Calculated properties

beta-Ga2O3 [C2/m], Pb on Ga's site, charge 0, spin 1/2, on the Ga site with 6 O at a mean 2.00 Å, about Cs symmetry by hybrid DFT (HSE06) (remark: this charge is never the stable one) -> net spin on all the Ga atoms 0.02 electrons, net spin on all the O atoms 0.68 electrons, net spin on all the Pb atoms 0.30 electrons
a shorted capacitor of polar (Pca21) Hf0.5Zr0.5O2 (111) between Ir(111) electrodes, 10 cation planes thick, ordered alloy, fcc Ir strained to fit the film, abrupt single-domain model, polarization counted from cubic fluorite, at the interface that the polarization points away from by r2SCAN+rVV10 (remark: not checked against measurements) -> areal density of contacts from the film's Zr to the electrode's Ir 13.3 per nm², shortest length of contacts from the film's Zr to the electrode's Ir 3.06 Å, mean length of contacts from the film's Zr to the electrode's Ir 3.39 Å
amorphous In-Zn oxide (In:Zn = 1:2), In atom (bonded to 4 O and 1 H; to 4 O without the defect; 1.87 Å from the defect) at an O vacancy holding one H (charge +1; as H on metal; the missing O was bonded to 1 In and 3 Zn; nearest metals Zn at 1.7 Å, In at 1.9 Å, Zn at 2.2 Å, Zn at 2.7 Å and In at 3.3 Å) by DFT (r2SCAN) (remark: such values missed their lab check, which had only other elements; a learned potential made the glass) -> quadrupole coupling C_Q of ¹¹⁵In -188 MHz, field-gradient asymmetry η 0.77
alpha-GaN, Mn_Ga–Sn_Ga complex, lowest-energy structure taken separately for each charge by hybrid DFT (HSE06) (remark: the pair may not be bound; not checked against measurements) -> relaxation volume (charge +2, Fermi level at the valence band top) 7.2 Å³, relaxation volume (charge +2, Fermi level at the conduction band bottom) 19.4 Å³, slope of the formation energy with tensile biaxial strain in the (001) plane (charge +2, Fermi level at the valence band top) -213 meV/%, slope of the formation energy with tensile strain under uniaxial stress along [100] (charge +2, Fermi level at the valence band top, minimum over orientations) -99 meV/%, slope of the formation energy with tensile strain under uniaxial stress along [100] (charge +2, Fermi level at the valence band top, maximum over orientations) -46 meV/%